According to LAK on r2SCAN geometries, an In atom (bonded to 6 O; 3.76 Å from the defect) (the lower in coupling of 2 such) at an O vacancy holding two H (charge 0; as two H on metals; the missing O was bonded to 4 In; nearest metals In at 2.1 Å, In at 2.2 Å, In at 2.4 Å, In at 2.6 Å and In at 3.8 Å) in a-InGaZnO (In:Ga:Zn = 3:1:1) (remark: such values missed their lab check, which had only other elements; a learned potential made the glass; the structure isn't a minimum in HSE06) has a ¹¹⁵In quadrupole coupling C_Q (eQV_zz/h) of -248 MHz.

According to binary-encounter-Bethe (BEB) theory on G0W0 levels//ωB97X-D3(BJ), gaseous Si(CF3)Cl2 (name: dichloro(trifluoromethyl)silicon) (remark: not checked against measurements) has a 70 eV total electron ionisation (EI) cross-section of 13.7 Å², a 100 eV total electron ionisation (EI) cross-section of 13.8 Å², a 200 eV total electron ionisation (EI) cross-section of 11.5 Å², a 500 eV total electron ionisation (EI) cross-section of 7.04 Å² and a 1000 eV total electron ionisation (EI) cross-section of 4.35 Å².

According to r2SCAN+rVV10 with HSE06 band edges, interstitial Ag in AlSb (F-43m) (in the growth that favours it most, with chemical potentials relative to the elements of 0 eV for Ag) (remark: a lower state may be missing; not checked against measurements) has an E_f(q = +1, EF = E_VBM) of 0.51 eV.

At the RPBE//rev-vdW-DF2 level, O2 on the (111) face of iridium precovered by N,N′-dimethylacetamidinate at 2.5 per nm² (1.61 nm² cell, Me-amd: N,N'-dimethylacetamidinate) (remark: the same calculation in rev-vdW-DF2 missed its lab check on clean surfaces; an adsorbed state may be short-lived) shows an adsorbate binding energy (negative = attractive) of -1.18 eV.

At the LDA level, Gd:HfO2 in the antipolar Pbca phase, 6.25 cation% Gd, with compensating V_O on 1.56% of O sites (clamped to the polar phase's (111) plane at -2% biaxial strain, in its own lowest orientation, one quasi-random Hf30Gd2O63 cell) (remark: not checked against measurements) shows a pseudocubic lattice parameter, shortest axis of 4.957 Å, an intermediate axis length of the pseudocubic unit cell of 4.995 Å and a length of the longest pseudocubic cell edge of 5.143 Å.

At the r2SCAN+rVV10 on r2SCAN geometries level, one impact of a neutral 5 eV O atom on amorphous SiO2 with fluorine, reconstructed (incident along the normal, aimed at a point 0.1 Å from the highest Si atom, on a line that passes 0.89 Å from F 0.8 Å above the top and 0.10 Å from Si 0.4 Å below the top, slab at 0 K, at the moment of the greatest force on the projectile) (remark: not checked against measurements; one trajectory, not a mean; a learned potential made the glass) shows a potential energy relative to the slab at rest and the projectile at infinity of 1.71 eV.

According to r2SCAN ΔSCF on r2SCAN+rVV10 geometries, an N atom (in H3N2; bonded to H and N, and to 2 Zn of the surface) of the adsorbed product of the step OH* + N2H4 → NHNH2* + H2O on hydroxylated wurtzite ZnO(0001) surface with 5.6 OH per nm² in bridge sites (coverage 0.92 per nm²) (remark: not checked against measurements; the slab has an unscreened polarization field; the product may have lower forms) has a chemical shift ΔEb of the nitrogen 1s binding energy relative to nitrogen bonded to 2 hydrogen atoms and to nitrogen in N2H4 vapour of -3.85 eV, an initial-state contribution to the N 1s core-level shift relative to N bonded to 2 H and N in gas-phase N2H4 of -1.05 eV and a core-hole screening contribution to the N 1s binding energy shift with respect to N bound to 2 H and another N in gaseous N2H4 of -2.80 eV.

According to HSE06, In on Al's site near the interface of amorphous Al2O3 on amorphous In3GaZn2O8 (4.5 Å into the amorphous Al2O3 from interface 2, at a site bonded to 5 O, Fermi level at the VBM of amorphous In3GaZn2O8, against tetragonal In and fcc Al) (remark: one site in one model; a hybrid's energy for a metal is a doubtful reference; not checked against measurements) has a ΔHf (q = 0) of 4.25 eV.